Simulation summary

[PBE] InAlAsBi (P3m1), on the lattice of InAlAsSb: average DOS within approximately ±0.2 eV of the Fermi level = 0.165 states/eV per atom, mean Fermi velocity ⟨vF⟩ = 3.292 10⁵ m/s
[r2SCAN] NbRu (R-3m): average DOS within approximately ±0.2 eV of the Fermi level = 1.175 states/eV per atom, mean Fermi velocity ⟨vF⟩ = 4.455 10⁵ m/s
[LDA] AuGa (Pnma): average DOS within approximately ±0.2 eV of the Fermi level = 0.239 states/eV per atom
[rSCAN] ordered Ta0.25Nb0.75N (Imm2), +2.4% biaxial strain in the (001) plane: average DOS within approximately ±0.2 eV of the Fermi level = 0.165 states/eV per atom
[r2SCAN] NiCuAl (P3m1): average DOS within approximately ±0.2 eV of the Fermi level = 0.426 states/eV per atom
[PBE] α-TiO (C2/m) (remark: doubtful): average DOS within approximately ±0.2 eV of the Fermi level = 0.292 states/eV per atom
[PBEsol] Pt2PdNiSi4 (Pm): average DOS within approximately ±0.2 eV of the Fermi level = 0.259 states/eV per atom
[optB88-vdW] Pb3SnO (Pm-3m) (remark: doubtful): average DOS within approximately ±0.2 eV of the Fermi level = 0.232 states/eV per atom